Simulation summary

Compound  Space group  System  experiment  Method  Remark  IP [eV]
(11-20) ordered Si0.5Ge0.25Sn0.25 surface  P3m1  film thickness: 8.1 Å, termination: H  -  DFT-PBEsol  -  4.65
(110) rock-salt MgO surface  -  4.5 Å thick film  MgO (Fm-3m): ionisation energy 9.1 eV (UPS)  LAK  -  4.70
SnPt4Se10  C2/m  sheet, 2 layers  -  PBE+D3(BJ)  -  4.96
α-CsCl  Pm-3m  (110) surface, 8.6 Å film  CsCl (Pm-3m): ionisation energy 7.71 eV (photoelectric threshold)  WC  -  5.37
ordered In0.5Ga0.5Se  R3m  nanosheet, 2 layers thick  -  PBE+D3(BJ)  doubtful  5.37
InSb  -  (110) surface slab, t ≈ 9 Å, outermost Sb atoms replaced with P  -  DFT-PBEsol  -  4.87
(110) SrCO3 surface  Pnma  11.2 Å thick film  -  DFT-PBE  -  5.57
(11-20) Ca3SSe2 surface  P-6m2  8.2 Å thick film  -  revPBE+D3(BJ)  -  4.77
ordered CdBr1.5Cl0.5  -  nanosheet  -  DFT (LDA)  -  7.31
(100) SnPbS2 surface  C2/m  8.2 Å thick film  -  DFT-PBEsol  -  4.49
epsilon-MoO3  -  nanosheet, 1L  MoO3 (Pnma): ionisation energy 9.5 eV  DFT (r2SCAN)  -  8.85
(10-10) hexagonal CdCsBr3 surface  -  6.8 Å thick film  -  DFT-PBE  -  5.81
CdTe  -  (10-10) film, about 12 Å thick  -  DFT (LDA)  -  5.48
(110) zinc-blende AlP surface  -  11.6 Å thick film  -  DFT (LDA)  -  5.89
(100) AlGa2P3 surface  Imm2  7.7 Å thick film  -  SCAN  -  5.79
CdSnO2  -  nanosheet  -  DFT (r2SCAN)  doubtful  5.58